Simulation summary

Au(111)/Zr3GeO8(101) by r2SCAN+rVV10 with HSE06 band edges (remark: this method failed a lab check: a barrier's change between two metals on one substrate) -> barrier height ΦBn 3.04 eV, barrier height ΦBp 2.67 eV
P63/mmc Ti2AlN(0001) on P-3m1 CaCd2P2(0001) by r2SCAN+rVV10 with HSE06 band edges (remark: this method failed a lab check: a barrier's change between two metals on one substrate) -> barrier height ΦBn 0.607 eV, barrier height ΦBp 1.01 eV